We ran HSE06 on r²SCAN geometries on an O atom (bonded to 2 Ga and 3 Zn; to 2 Ga and 2 Zn without the defect; 3.16 Å from the defect) at an O vacancy holding one H (charge -1; as H on metal; the missing O was bonded to 1 In and 3 Zn; nearest metals In at 1.4 Å, Zn at 2.2 Å, Zn at 2.4 Å, Zn at 3.0 Å and In at 3.2 Å) in amorphous InGaZnO4 (remark: such values missed their lab check; a learned potential made the glass; metals trap two of the electrons, and in HSE06 such forms are almost never as stable as charge +1; includes a lasting rearrangement of the glass) and found that its quadrupole coupling C_Q of ¹⁷O is -2.19 MHz.